First-principles data

[RPBE ΔSCF on r²SCAN+rVV10 geometries] bare, unpassivated NiSi(010) (space group No. 62, Pnma setting, b shortest), Ta atom (bonded to 5 Cl, and to 2 Ni and Si of the surface) of intact adsorbed TaCl5, θ = 0.89 nm⁻² (remark: not checked against measurements; the thin slab distorts; the surface is metastable, as it has a lower form; at best metastable, as a reacted form is lower; less sure for a transition metal in a compound): core-level Ta 4f7/2 binding-energy shift (relative to Ta bonded to 5 Cl in gaseous TaCl5, after adding the adsorbate-free surface's work function) = -4.07 eV
[optB88-vdW//rev-vdW-DF2] HN(CH3)2 adsorbed on Mo(110) (remark: the same calculation in rev-vdW-DF2 missed its lab check on binding energies): harmonic free energy of adsorption at 10 Pa (200 °C) = -0.07 eV, harmonic free energy of adsorption at 10 Pa (300 °C) = 0.18 eV, harmonic free energy of adsorption at 10 Pa (400 °C) = 0.43 eV